## α-cristobalite SiO2(101) with a single-silanol density of 4.9 nm⁻², band of the O-H stretch of hydrogen-bonded OH bonded to Si (the higher in wavenumber of 2 such; one mode per cell) at the reacting site after the step O-H* + SiMe2(NMe2)2 → O-SiMe2(NMe2)* + HNMe2, cell covering 1.6 square nanometres
rev-vdW-DF2 results
remark: such values missed their lab check in r2SCAN+rVV10; the product may have lower forms
harmonic wavenumber: 3381 cm-1

## bare Al(111) following fluorine adsorption, 3.6 × 10¹⁴ cm⁻² F added, removal of one surface atom as AlF(g), simulation cell with a 0.83 nm² cross-section parallel to the surface
r²SCAN+rVV10 results
remark: not checked against measurements; a rebuilt layer, which a real surface needn't reach; an upper bound
removal energy (at the easiest site found, with any ligands taken from the surface): 2.47 eV